Simulation summary

amorphous multicomponent oxide with In, Ga and Zn cations in a mole ratio of 2:1:1, In atom (bonded to 7 O at 2.13 to 2.62 Å), defect-free, melt-quenched sample 8 / r2SCAN with semicore states (remark: such values missed their lab check, which had only other elements; a learned potential made the glass) / ¹¹⁵In quadrupole coupling C_Q (eQV_zz/h): -165 MHz
wurtzite GaN, pair made of a substitutional B impurity at the Ga site and a substitutional Li impurity at the Ga site, charge -2, C1 symmetry, local vibrational mode: the 6th highest of 8 found about its light atoms, in a phonon gap / r²SCAN (remark: its lab check passed, but had no case like this; further local modes may be missing) / ¹¹B→¹⁰B isotope shift of the harmonic frequency for the defect's B atom: 3.2 cm-1
hydroxylated h-La2O3(0001) with 10.0 OH nm⁻², surface O atom (bonded to 3 La, and to Mo of the adsorbate; 0.3 Å below the adsorbate-free surface's top heavy atom) beside intact adsorbed MoF6, areal coverage of 0.83 per square nanometer / r2SCAN ΔSCF on r2SCAN+rVV10 geometries (remark: its lab check passed, but had no case like this; one of several forms of this termination; the surface is metastable, as it has a lower form; a bond of the surface opens; a little less sure, as it converged slowly) / O 1s core-level binding energy (CLBE, from the surface's pre-adsorption vacuum level, aligned to one measured peak): 535.25 eV
InGaZnO4 in a low-density amorphous state at 5.53 g/cm³, O atom (neighbours Ga at 1.86 Å (which has 4 O), Zn at 2.01 Å (3 O), Zn at 2.04 Å (4 O), In at 2.56 Å (6 O); 2.45 Å from the defect) at an O vacancy (charge +2; the missing O was bonded to 2 Ga and 2 Zn; nearest metals Zn at 2.1 Å, Ga at 2.3 Å, Ga at 2.4 Å, Zn at 2.4 Å and Ga at 2.9 Å), smeared by 1 eV, energy axis anchored to the peak position measured for ZnO / LAK with a full core hole on r2SCAN geometries (remark: such values missed their lab check; a learned potential made the glass) / O K-edge absorption onset at a cross section of 0.25 Mb: 531.46 eV / O K-edge XAS centroid (528–548 eV): 538.33 eV / location of the 1st of 2 maxima in the O K-edge absorption cross-section: 534.4 eV / hν at the 2nd of 2 O K-edge absorption maxima: 539.2 eV